Simulation summary

crystal & case & method & remark & Rh 3d5/2 core-level binding energy relative to E$_F$ (calibrated against one experimental peak) [eV] & ΔE$_B$(Rh 3d5/2) relative to the substrate line [eV] & Rh 3d5/2 initial-state shift vs. the substrate line [eV] & final-state contribution to the Rh 3d5/2 core-level shift relative to the substrate peak [eV] \\
\hline
bare Rh(111) & surface Rh atom (bonded to 9 Rh, and to O of the adsorbate; 0.1 Å above the adsorbate-free surface's top heavy atom; one of 3 alike) beside the adsorbed product of the step OH* → O* + H* (earlier: OH is adsorbed alone), coverage 1.01 per nm² & r2SCAN ΔSCF on r2SCAN+rVV10 geometries & the product may have lower forms & 307.12 & -0.10 & -0.17 & 0.07 \\